Simulation summary

| Crystal | Symmetry | Method | Bulk DOS at the Fermi level [states/(eV atom)] |
|---|---|---|---|
| Re | P63/mmc | PBEsol on rescaled r²SCAN geometries | 0.742 |